compound; symmetry; system; theory; remark; result
bare a-InGaZnO4; -; band of the antisymmetric C-H stretch of CH3 bonded to Al (4 modes per cell) at the reacting site before the step AlMe2* → AlMe* + Me* (earlier: AlMe3 monomer dissociates at its bond to Me), 1.2 nm² cell; rev-vdW-DF2; "such values missed their lab check in r2SCAN+rVV10; one small patch, and a learned potential made the glass"; intensity-weighted band center in the harmonic approximation 2978 cm^-1
rhombohedral LaAlO3; R-3c; N on O's site next to N on O's site, charge 0, C1 symmetry, local vibrational mode: the only one found about its light atoms; PBEsol at r2SCAN's lattice; its lab check passed, but had no case like this; ω_harm 804 cm^-1
α-cristobalite SiO2(101) with a single-silanol density of 4.9 nm⁻²; -; "band of the antisymmetric C-H stretch of CH2 bonded to C and O (the higher in wavenumber of 2 such; one mode per cell) at the reacting site after the step O-HfCl3* + glycol → O-HfCl2(OCH2CH2OH)* + HCl (earlier: HfCl4 binds at O-H and loses Cl as HCl), 1.6 nm² cell"; rev-vdW-DF2; "such values missed their lab check in r2SCAN+rVV10; the product may have lower forms"; harmonic vibrational wavenumber ν̃ 3011 cm^-1
pristine Cu(100) slab; -; band of the symmetric N-C stretch of CH3 bonded to N (one mode per cell) at the reacting site after the step SiMe3(NMe2) → SiMe3* + NMe2*, 1.0 nm² cell; PBEsol; "such values missed their lab check in r2SCAN+rVV10; the product may have lower forms"; harmonic vibrational wavenumber ν̃ 922 cm^-1
hexagonal La2O3(0001) hydroxylated to 10.0 OH groups per nm²; -; "band of the bend of OH bonded to Hf and two La (the highest in wavenumber of 3 such; one mode per cell) at the reacting site after the step O-H* + HfCl4 → O-HfCl3* + HCl, 1.2 nm² cell"; r2SCAN+rVV10; "such values missed their lab check in r2SCAN+rVV10; one of several forms of this termination; the product may have lower forms"; "harmonic vibrational wavenumber ν̃ 845 cm^-1; ν̃_harm with H replaced by ²H 614 cm^-1"
hydroxylated (001)-oriented monoclinic HfO2 surface with 7.6 × 10¹⁴ bridging OH/cm²; -; "band of the antisymmetric Hf-O stretch of O bonded to three Hf (the highest in wavenumber of 3 such; one mode per cell) at the reacting site before the step O-H* + (O)2HfCl2* → (O)3HfCl* + HCl (earlier: HfCl4 binds at O-H and loses Cl as HCl, then the grafted group loses Cl as HCl to another O-H; one surface proton had also moved), 1.1 nm² cell"; PBEsol; such values missed their lab check in r2SCAN+rVV10; harmonic vibrational wavenumber ν̃ 730 cm^-1
zinc-blende GaAs; F-43m; Si(As)-V(As) complex, charge +2, Cs symmetry, local vibrational mode: the 2nd highest of 3; r2SCAN; -; "ω_harm 409 cm^-1; vibrational wavenumber in the harmonic approximation using a cell with 64 sites and a single k point 402 cm^-1; harmonic frequency with the defect's ²⁸Si replaced by ³⁰Si 398 cm^-1"
Ru(0001) with 0.25 ML of O in hcp hollows, (2×2); -; band of the symmetric Ru-C stretch of CH bonded to two C and Ru (one mode per cell) at the reacting site after the step RuCp2 → Ru(C5H5)* + C5H5*, 1.0 nm² cell; r2SCAN+rVV10; "such values missed their lab check in r2SCAN+rVV10; the product may have lower forms"; "harmonic vibrational wavenumber ν̃ 355 cm^-1; ν̃_harm with H replaced by ²H 338 cm^-1"